First-principles data

Calculations on TiGe2F8 (space group C2/c) with r²SCAN+U+rVV10 yield an elastic shear modulus of 11.1 GPa and a Young's modulus of elasticity of 28.4 GPa.

With r2SCAN, we obtain for Li3Cu3Zn2Al6SeS13 (space group P1) an elastic shear modulus of 31 GPa and a Young's modulus of elasticity of 81 GPa.